First-principles data

BaHf2O6Pb [P4/mmm], under an applied pressure of 5 GPa by DFT-PBE (remark: doubtful) → hole effective mass (harmonic mean over directions) 1.616 m_0
Zn4SiGe3N8 [P1], +1.2% uniaxial strain along [010] by r²SCAN+D3(BJ) → hole effective mass (harmonic mean over directions) 1.244 m_0, E_strain 1.025 meV atom⁻¹, stress along the uniaxial loading direction (positive for tension) 2.380 GPa
C8GeSi7 [P3m1] by DFT-PBEsol → hole effective mass (harmonic mean over directions) 0.617 m_0
Al2InSb3 [P3m1] by DFT-r2SCAN → hole effective mass (harmonic mean over directions) 0.155 m_0
BaCaHfO6Zr [I-4], (100) in-plane biaxial strain of -0.5% by DFT-PBEsol → hole effective mass (harmonic mean over directions) 1.269 m_0, E_strain 0.833 meV atom⁻¹, avg. in-plane stress (+ = tension) -1.730 GPa
KLiTe [P4/nmm], +3% biaxial strain in the (001) plane, other dimensions held by r²SCAN+D3(BJ) (remark: doubtful) → hole effective mass (harmonic mean over directions) 0.722 m_0
GaAl2N3 [Immm], -0.8% uniaxial strain along [100] by PBEsol+D3(BJ) → hole effective mass (harmonic mean over directions) 0.711 m_0
C3GeO8 [C2] by AM05 → hole effective mass (harmonic mean over directions) 2.064 m_0
SrWO4 [I41/a], at 6 GPa by DFT-r2SCAN (remark: doubtful) → hole effective mass (harmonic mean over directions) 2.333 m_0
Ga4AlAs5 [Cm], -2% uniaxial strain along [010] by DFT-PBE → hole effective mass (harmonic mean over directions) 0.076 m_0, E_strain 3.180 meV atom⁻¹, stress along the uniaxial loading direction (positive for tension) -2.152 GPa
MgZn3S3Se [R3m], +1% uniaxial strain along [1-100] by DFT-PBEsol → hole effective mass (harmonic mean over directions) 0.382 m_0, E_strain 0.456 meV atom⁻¹, stress along the uniaxial loading direction (positive for tension) 0.791 GPa
AlN2Sc [R-3m], (11-20) biaxial strain, ε∥ = +2%, ε⊥ = 0 by vdW-DF-cx → hole effective mass (harmonic mean over directions) 0.486 m_0, E_strain 13.53 meV atom⁻¹, avg. in-plane stress (+ = tension) 10.52 GPa
Al2O6SrZr [P4/mmm], under an applied pressure of 4 GPa by DFT-PBEsol → hole effective mass (harmonic mean over directions) 0.761 m_0
AlCd3GaO8Sn [Cm], (010) in-plane biaxial strain of +1% by DFT-PBE (remark: doubtful) → hole effective mass (harmonic mean over directions) 2.527 m_0
Ge2N2O [Cc], +0.5% [010] uniaxial strain by WC → hole effective mass (harmonic mean over directions) 1.998 m_0
PHF2 [P212121], +2% biaxial strain in the (001) plane by r²SCAN+D3(BJ) (remark: doubtful) → hole effective mass (harmonic mean over directions) 1.329 m_0
Pd2Sn2TiZr [P-4m2] by DFT-PBEsol → hole effective mass (harmonic mean over directions) 0.752 m_0, modulus of rigidity (Hill average) 57.00 GPa, Hill Young's modulus EH 149.5 GPa, elastic stiffness coefficient c11 214.5 GPa, elastic stiffness coefficient c12 81.76 GPa
Al2As2In2PSb [P1], ordered, space group P1, 67% unlike pairs by DFT-PBE (remark: doubtful) → hole effective mass (harmonic mean over directions) 0.123 m_0
PtS6TiZr, atomically thin sheet, constrained to the HfZrTiS6 lattice by DFT-PBEsol → hole effective mass (harmonic mean over directions) 0.461 m_0
Mg2TiSiO6 [R3], +0.8% biaxial strain in the (10-10) plane by DFT-PBE → hole effective mass (harmonic mean over directions) 1.626 m_0, E_strain 1.082 meV atom⁻¹, avg. in-plane stress (+ = tension) 2.538 GPa
CdPbSSe [R3m], (11-20) biaxial strain, ε∥ = +1.5%, ε⊥ = 0 by DFT-PBE → hole effective mass (harmonic mean over directions) 0.441 m_0
CrH2InO4 [Pm] by DFT-PBE → hole effective mass (harmonic mean over directions) 2.846 m_0, maximum atom-resolved spin moment 2.842 μ_B
AsO7VZn2 [C2/m] by DFT-PBEsol (remark: doubtful) → hole effective mass (harmonic mean over directions) 1.982 m_0
Ge2O8TiZr [P2], (001) biaxial strain, ε∥ = +1.5%, ε⊥ = 0 by DFT-PBE (remark: doubtful) → hole effective mass (harmonic mean over directions) 3.334 m_0
Cd2MgS3 [P3m1] by DFT-PBEsol → hole effective mass (harmonic mean over directions) 0.391 m_0
C2SiZr [Cm] by DFT-PBE → hole effective mass (harmonic mean over directions) 0.524 m_0
LaO8Si2Ta [I-4m2] by DFT-PBE (remark: doubtful) → hole effective mass (harmonic mean over directions) 1.354 m_0
delafossite AgN2Ta, (11-20) in-plane biaxial strain of -0.5% by DFT-PBE → hole effective mass (harmonic mean over directions) 0.334 m_0, E_strain 0.945 meV atom⁻¹, avg. in-plane stress (+ = tension) -2.084 GPa
Cu2GaAlO4 [P-3m1] by DFT-r2SCAN (remark: doubtful) → hole effective mass (harmonic mean over directions) 4.034 m_0
O3-NiO2, (0001) in-plane biaxial strain of +2.4% by DFT (LDA) (remark: doubtful) → hole effective mass (harmonic mean over directions) 3.706 m_0
Al2GaInO6 [P-3m1] by vdW-DF-C09 → hole effective mass (harmonic mean over directions) 1.399 m_0
Sn2GeSi5 [Cmm2] by DFT-PBEsol (remark: doubtful: the gap is so narrow that the bands may be inverted) → hole effective mass (harmonic mean over directions) 0.153 m_0